Calculated properties

With r2SCAN molecular dynamics, we obtain for the recoil ejection of HfF from the surface of originally bare monoclinic HfO2(-111) on which O has been replaced by 2 F at 3.1 per nm² (one trajectory at a recoil energy of 16.55 eV, collective outward-normal kick to HfF including bridging ligands, 4 Hf-O, 2 Hf-F and 1 F-Hf surface bonds, Hf 1.78 Å below the highest atom, 1.31 nm² cell, 0 K, departing species defined as the kicked atoms and any ligands hanging on them, excluding any that split off) (remark: may be off, as the trajectory didn't conserve energy well) a rise of the leaving fragment at t = 150.43 fs of 3.51 Å, a rise of the leaving fragment at t = 206.83 fs of 4.01 Å and a rise of the leaving fragment at t = 281.67 fs of 4.52 Å.
With r2SCAN molecular dynamics, we obtain for the recoil ejection of SiI from the surface of I-modified H-Si(111) (originally one H on each top Si, 2.6 I/nm² in place of H) (kick along the outward normal to the group SiI as a whole, which has 3 Si-Si bonds to the surface and whose Si lies 2.48 Å below the highest atom, 1.15 nm² cell at 0 K, one trajectory after a recoil of 29.13 eV, the departing fragment being the kicked atoms with any ligands that hung on them, less any that have broken away) a rise of the leaving fragment at t = 8.78 fs of 0.53 Å, a rise of the leaving fragment at t = 17.82 fs of 1.05 Å, a rise of the leaving fragment at t = 27 fs of 1.56 Å, a rise of the leaving fragment at t = 36.32 fs of 2.06 Å, a rise of the leaving fragment at t = 45.8 fs of 2.55 Å and a rise of the leaving fragment at t = 55.47 fs of 3.04 Å.